First-principles data

Task: estimate the PBE result for the Cu_Zn defect (site 1 of 2) in orthorhombic MgZn3O4 (Amm2) (substituted fraction x = 1/12).
Answer: unit cell dimension a 3.269 Å, lattice parameter b 7.948 Å, c-axis lattice parameter 7.942 Å, avg. dopant–NN distance (4 neighbors) 2.019 Å and change in average atomic volume -0.005 %

Q: What does HSE06@PBE give for a two-dimensional crystal of molybdenum trioxide-II (1-layer)?
A: The theoretical electronic band gap is 3.24 eV.
Measurements on bulk MoO3 (α) find a band gap of 3.0 eV (approximate, reported values vary from 2.7 to 3.2 eV).

Q: What does optB88-vdW give for the (10-10) surface plane of trigonal Cd3SSe2 (P-3m1) (slab thickness = 13.6 Å)?
A: The IP is 4.63 eV.

Q: What does PET-OMAD-S+D3(BJ) (machine-learned potential) give for monoclinic Al4P2AsSb (Cm)?
A: The ΔEf is -0.31 eV per atom.